F-decorated O vacancy near the interface of amorphous Al2O3 on amorphous SiO2, 2.1 angstroms inside the Al2O3 (amorphous) from interface 1
functional: DFT (r2SCAN)
remark: one site in one model; an unsure charge correction; a lower structure may be missing; not checked against measurements
binding energy of F relative to interstitial F at 5.1 Å into the amorphous Al2O3, positive for bound, E_F at the a-Al2O3 VBM: 1.46 eV
binding energy of F relative to interstitial F at 5.1 Å into the amorphous Al2O3, positive for bound, E_F at the a-Al2O3 midgap: 1.46 eV